compound & space group & theory & θD from the mean sound velocity [K] \\
\hline
Be2Zn3S3Se2 & R3m & GGA-PBEsol & 382.3 \\
Hg2SiTe4 & I-42m & DFT-LDA & 147.0 \\